Computed values

W4Mo (#166), (0001) biaxial strain, ε = +1% by PET-OMAD-S (machine-learned potential) → strain energy per atom 4.382 meV per atom, average in-plane stress (σxx + σyy)/2 (tensile > 0) 4.458 GPa
InGa3Te4 (#156), +1.5% strain applied along the [1-100] axis by PBE+D3(BJ) → strain energy per atom 1.173 meV per atom, tension-positive uniaxial stress 0.856 GPa